According to r2SCAN, LaCuAg (C2/m, No. 12) has a V/N of 22 A^3/atom.